Crystal; Space group; Theory; Remark; Total energy with respect to the Cm structure [meV/atom]
Bi2SeTe2; R3m; r2SCAN+D3(BJ); -; -67.98
ZnSiO3 (zinc metasilicate); Ibam; r2SCAN; doubtful: it includes the strain energy of another functional's geometry; -261.6
zincblende germanium carbide; -; LAK; doubtful: it includes the strain energy of another functional's geometry; -523.1
InAlSb2; P-4m2; PBEsol; -; -98.95